Computed values

We ran DFT (PBEsol) on the (001) surface of monoclinic yttrium disulfide (space group P21/c) (7.7 Å slab) and found that its computed band gap is 1.94 eV. When the (100) surface of orthorhombic Ba2GaAsP (space group Pmmn) (6.4 Å slab) is calculated with SevenNet-0 (machine-learned potential), the surface energy is 0.41 J/m2. When Sb_P (next to 4 In) in orthorhombic In7AlP2As6 (space group Pmm2) (1 in every 4 substituted) is calculated with r2SCAN meta-GGA, the lattice constant a is 4.271 Å, the lattice constant b is 8.597 Å, the lattice constant c is 12.01 Å, the mean distance from the doped site to its 4 nearest neighbours is 2.756 Å and the change in volume per atom is 2.100 %. When Al substituting for Mo in TaWMo2Se8 (space group Imm2) (1 in 4) is calculated with rVV10, the substitution energy is 2.49 eV. When trigonal Hf2SeTe3 (space group P-3m1) is calculated with rev-vdW-DF2, the elastic constant C44 is 12.23 GPa and the Poisson's ratio (Hill average) is 0.196. When a thin (10-10)-oriented layer of Zr6CO2 (~15 Å thick, indexed on the ordered crystal's axes, outermost O replaced by Se) is calculated with DFT-LDA, the work function is 3.96 eV. We ran HSE06 hybrid DFT on Li_Ge in scheelite hafnium germanate (1 in every 8 substituted) and found that its computed widest gap near the Fermi level is 4.137 eV, its computed gap between filled and empty levels is 0.352 eV, its net spin moment of the cell is 3 μB and its largest spin moment on one atom is 0.573 μB. We ran r2SCAN meta-GGA on monoclinic Pb3GeSi4C4Sn4 (space group C2) and found that its volume is 20.2 Å³/atom.